With DFT-PBEsol, we obtain for Hf2ZrO6 in P-3m1 (same cell size and shape as Hf2TiO6) a mean distance to the closest neighbouring atom of 2.133 Å and an average nearest-neighbor distance at the 8-coordinate Zr site of 2.153 Å.